Task: estimate the AM05 result for vanadium incorporated on the Al sublattice (4-fold site) in rhombohedral Al4C3 (1 out of 36) (remark: doubtful: it includes the strain energy of another functional's geometry).
Answer: energy of substitution 1.6 eV

Task: estimate the EAM (force field) result for Ta11W [Cmmm, orthorhombic].
Answer: cell volume per atom 18 Å³/atom

Task: estimate the r2SCAN result for the (11-20) surface of Cr4AlGeC2 [P-6m2] (4.3 Å film).
Answer: work function Φ 4.1 eV

Task: estimate the HSE03 result for the TiTaB3(001) surface [Cmcm, orthorhombic] (slab thickness = 7.7 Å).
Answer: work function Φ 4.3 eV

Q: What does PBEsol give for the MgCdSSe(11-20) surface [P3m1, trigonal] (slab thickness = 4.2 Å)?
A: The electron affinity is 3.6 eV.

Q: What does DD-PBE0 give for β-UCdO4?
A: The calculated widest gap in the density of states around E_F is 4.167 eV and the calculated highest occupied to lowest unoccupied eigenvalue gap is 4.167 eV.

Q: What does HSE12 give for the (311) face of damiaoite (PtIn2) (slab thickness = 5.8 Å)?
A: The DOS within ~0.2 eV of E_F is 0.492 states/eV per atom.

Q: What does LDA give for a neutral N vacancy (next to 2 Hf and 4 Ti) in HfTi3C2N2 [P4/mmm, tetragonal] (supercell of 32 atoms)?
A: The DOS within ~0.4 eV of E_F is 0.309 states/eV per atom.

Task: estimate the HSE06 result for NiNbP2 [P6_3/mmc, hexagonal].
Answer: DOS within ~0.2 eV of E_F 0.313 states/eV per atom

Task: estimate the r2SCAN+D3(BJ) result for a sheet of PdSnS4 [P2/m] (1 layer).
Answer: energy of cleavage 0.4 J/m^2

Task: estimate the PET-OMat-S (machine-learned potential) result for Hf substituting for Nb in Nb3Cr3C [Fd-3m] (1 in 12).
Answer: energy of substitution -0.2 eV

Q: What does r2SCAN give for the (10-10) surface of La3Pt2In3 [P-62m] (6.7 Å film)?
A: The work function Φ is 2.9 eV.